Computed values

vacancy-compensated Sc-doped HfO2 (monoclinic, P21/c) with 6.25% Sc on cation sites and 1.56% vacancies on O sites, clamped to the polar phase's (001) plane at -2% biaxial strain, in its own lowest orientation, one quasi-random Hf30Sc2O63 cell by r2SCAN+rVV10 (remark: not checked against measurements) => mean static relative permittivity at constant strain 16.3, static ε_zz at fixed strain, z along the film normal, the long axis along z and the twofold axis normal to z 14.4, one third of the trace of the optical dielectric tensor 4.58, lowest eigenvalue of the clamped static dielectric tensor 14.0, intermediate principal static dielectric constant (strain-clamped) 17.1, largest principal static ε_r at constant strain 17.9
rutile-phase TiO2 containing 1 Al and 1 Ta in place of Ti atoms per 8 formula units, lowest arrangement found, (110) film clamped to the lattice of MoO2, space group Cm, the ideal rutile cell's axes a ≤ b, single domain at 0 K and fixed strain by DFT (LDA) (remark: the same calculation in r2SCAN+rVV10 missed its lab check; for one orientation of the dopants; the cell is polar, so this may be a frozen ferroelectric's response; undoped rutile TiO2 comes out much too soft) => isotropic average of the static dielectric tensor 60.0, static relative permittivity along the film normal 70.3, a-axis static dielectric constant 55.0, static permittivity in the b direction 55.0, static dielectric constant along c 70.1
(Al,Ce):ZrO2, tetragonal P42/nmc, 6.25% Al plus 3.12% Ce cation-site substitution with compensating vacancies on 1.56% of O sites, stress-free, one quasi-random Zr29Al2CeO63 cell by DFT-HSE06 (remark: the same calculation in r2SCAN+rVV10 missed its lab check; the tetragonal cell is distorted, and is tetragonal only on average) => mean static relative permittivity at constant strain 35.9, lowest eigenvalue of the clamped static dielectric tensor 20.3, intermediate principal static dielectric constant (strain-clamped) 42.5, largest principal static ε_r at constant strain 44.8
a (111) superlattice of perovskite SrTiO3 and SrZrO3, 3 and 1 cation planes in turn, stress-free, space group P-1, pseudocubic axes a ≤ b ≤ c, single domain at 0 K and fixed strain by r2SCAN+rVV10 with PBEsol's Born charges and ε∞ (remark: this method missed its lab check; omits the quantum motion that keeps real SrTiO3 non-polar) => isotropic average of the static dielectric tensor 258, static dielectric constant perpendicular to the layers 139, a-axis static dielectric constant 233, static permittivity in the b direction 302, static dielectric constant along c 238
periodic (001) heterostructure of rutile-structured TiO2 and ZrO2, 5 and 1 cation planes in turn, stress-free, space group Cmcm, the ideal rutile cell's axes a ≤ b, single domain at 0 K and fixed strain by DFT (LDA) (remark: the same calculation in r2SCAN+rVV10 missed its lab check; the rutile cell can't hold a distortion that may lower it; functionals disagree over twofold along one direction; undoped rutile TiO2 comes out much too soft) => isotropic average of the static dielectric tensor 198, static dielectric constant perpendicular to the layers 372, a-axis static dielectric constant 111, static permittivity in the b direction 111, static dielectric constant along c 372
polar orthorhombic (Pca21) ZrO2 with Sr on 3.12% of the cation sites and compensating vacancies on 1.56% of the O sites, (001) film at 0% biaxial strain, one quasi-random Zr31SrO63 cell by r2SCAN+rVV10 (remark: not checked against measurements) => mean static relative permittivity at constant strain 25.2, through-thickness static dielectric constant at fixed strain 27.6, one third of the trace of the optical dielectric tensor 4.99, static dielectric constant along the long a axis at fixed strain 21.6, constant-strain static dielectric constant, b-axis component 26.3, static relative permittivity ε_r along the polar c-axis at constant strain 27.6
polar orthorhombic (Pca21) Hf0.5Zr0.5O2 with Al on 12.5% of the cation sites, Ti on 6.25% of the cation sites and compensating vacancies on 3.12% of the O sites, stress-free, one quasi-random Hf13Zr13Al4Ti2O62 cell by DFT-HSE06 (remark: the polar phase is strongly distorted; a more distorted form of the stress-free polar phase is lower) => mean static relative permittivity at constant strain 24.3, static dielectric constant along the long a axis at fixed strain 20.8, constant-strain static dielectric constant, b-axis component 23.9, static relative permittivity ε_r along the polar c-axis at constant strain 28.1
Be-doped rock-salt MgO (8 Be replacing Mg in 16 formula units), lowest arrangement found, stress-free, space group P1, pseudocubic axes a ≤ b ≤ c, single domain at 0 K and fixed strain by r2SCAN+rVV10 with PBEsol's Born charges and ε∞ (remark: this method missed its lab check; the rock-salt cell is probably only metastable; the rock-salt cell is far from its ideal form; r2SCAN+rVV10 misses the rise in permittivity seen in real (Be,Mg)O films) => isotropic average of the static dielectric tensor 10.1, a-axis static dielectric constant 11.4, static permittivity in the b direction 9.47, static dielectric constant along c 9.47